1. InAlO3(100) slab (space group C2/m), 12.8 Å slab: DFT (PBE) mean nearest-neighbor separation 1.866 Å, slab thickness between the outermost nuclei 10.61 Å, shortest interatomic distance d_min 1.769 Å